compound  symmetry  case  functional  remark  result
WMoS₄  P6̄m2  -2% uniaxial strain along [1-100]  GFN1-xTB (tight binding)  doubtful: it relaxed to a cell whose proportions differ from the given one's by over 8%  E_strained − E_unstrained 3.775 meV/atom; σ_uniaxial (tensile > 0) -3.554 GPa
In₆As₅N  P31m  -1.2% biaxial strain in the (0001) plane  DFT (PBEsol)  -  E_strained − E_unstrained 3.190 meV/atom; average in-plane stress (tensile positive) -1.616 GPa
Al2PAs  Cm  +1% uniaxial strain along [100], other dimensions held  DFT (PBEsol)  -  E_strained − E_unstrained 0.995 meV/atom; σ_uniaxial (tensile > 0) 1.492 GPa
MnZnOS  P3m1  -1.5% uniaxial strain along [0001]  SevenNet-l3i5 (machine-learned potential)  -  E_strained − E_unstrained 0.760 meV/atom; σ_uniaxial (tensile > 0) -0.948 GPa
Pt4Au3  R3m  +3% uniaxial strain along [0001]  DFT-LDA  doubtful  E_strained − E_unstrained 7.293 meV/atom
PtNi₂  P2/m  +0.5% biaxial strain in the (001) plane  PET-OMat-S (machine-learned potential)  -  E_strained − E_unstrained 0.786 meV/atom; average in-plane stress (tensile positive) 1.968 GPa
Bi₂Te₃ (bismuth telluride)  -  2D form, +2% biaxial strain in its plane  DFT (PBE)  -  E_strained − E_unstrained 5.405 meV/atom; mean in-plane 2D stress (positive = tensile) 1.240 N/m
MnFe₂Co₂  Fmmm  +1.5% biaxial strain in the (001) plane  MEAM (force field)  doubtful: it relaxed to a cell whose proportions differ from the given one's by over 8%  E_strained − E_unstrained 4.354 meV/atom; average in-plane stress (tensile positive) 3.927 GPa